Computed values

Sr$_{8}$Ir$_{4}$CoCu$_{3}$ (R3m); r2SCAN meta-GGA; net magnetization 0.19 μB/atom
CsCoS$_{2}$ (Immm), under biaxial strain of -0.75% in the (100) plane; SOGGA; net magnetization 0.21 μB/atom